Calculated properties

Q: What does HSE06 give for AgLa2 in P4/mmm?
A: The wavenumber of the lowest-lying optical phonon at the Brillouin zone centre (negative if imaginary) is 44.94 cm^-1.

Task: estimate the PBEsol result for AlGaInP3 in C2221.
Answer: isotropic aggregate V_P 5.925 km/s, polycrystalline transverse sound velocity 3.317 km/s and Debye temperature from elastic wave velocities 393.4 K

Task: estimate the BLYP result for Al3NiPt2 in R3m (remark: doubtful: it includes the strain energy of another functional's geometry).
Answer: formation enthalpy -0.84 eV atom⁻¹

Q: What does r²SCAN give for CdS in R3m?
A: The ρ is 4.723 g/cm^3, the average nearest-neighbor distance is 2.545 Å, the a-axis lattice constant is 4.163 Å, the c lattice constant is 50.78 Å and the mean Cd-site bond distance (CN = 4) is 2.546 Å.
Experiment gives CdS (wurtzite, P63mc) a density of 4.84 g/cm³.